HSE06 hybrid DFT gives orthorhombic Al5As3Se3 (space group Pmm2) a formation energy per atom of -0.80 eV/atom. PET-OMAD-S (machine-learned potential) gives monoclinic Al2TaC2 (space group C2/m) (C2/m ordering) a formation energy per atom of 0.05 eV/atom.